First-principles data

fluorinated m-HfO2(-111), F areal density 18.3 × 10¹⁴ cm⁻², reaction Hf(OH)4* → Hf vacancy + Hf(OH)4(g) at a top Hf atom (originally bonded to 6 F; already out on the surface, 6.3 Å from its lattice site), rebuilt surface, 1.31 nm² simulation cell; RPBE//r2SCAN+rVV10 (remark: not checked against measurements; a state is an ion pair, not a neutral adsorbed molecule; a state may be metastable; includes a rearrangement of the surface; the surface has many rebuilt forms, and lower ones may exist; the surface is metastable, as it has a lower form); desorption energy of the etching product: 1.01 eV
bare monoclinic ZrO2(-111), F atom (bonded to H, and to Zr of the surface; donating an H bond to O) of intact adsorbed HF, coverage 0.75 per nm²; r2SCAN+rVV10 (remark: at best metastable, as a reacted form is lower); bonded F–H distance: 0.99 angstrom; fluorine–zirconium bond distance to the surface: 2.45 angstrom; H···O distance as donor D in D–H···O: 1.52 angstrom; height above the topmost non-hydrogen atom of the adsorbate-free surface: 1.4 angstrom